DFT results

beta-Si₃N₄, Au on the Si site, charge +1, spin 1, about C1 symmetry, nucleus: N with 2 Si at 1.76 to 1.77 Å and 1 Au at 1.94 Å, with the most spin; PBEsol on HSE06 geometries; isotropic ¹⁴N hyperfine coupling a 11.4 MHz; axial ¹⁴N hyperfine coupling b (A∥ = a + 2b) 9.10 MHz; net spin on the atom (in its Voronoi cell) 0.399 electrons
wurtzite GaN, interstitial H atom complexed with Fe on the Ga site, charge +1, spin 5/2, about C3v symmetry, nucleus: N with 4 Ga at 2.01 to 2.08 Å and 1 Fe at 2.21 Å, 2.21 Å from the atom with the most spin; DD-PBE0 on HSE06 geometries; isotropic ¹⁴N hyperfine coupling a 6.05 MHz; axial ¹⁴N hyperfine coupling b (A∥ = a + 2b) 0.97 MHz; quadrupole coupling eQVzz/h of ¹⁴N 0.74 MHz; net spin on the atom (in its Voronoi cell) 0.141 electrons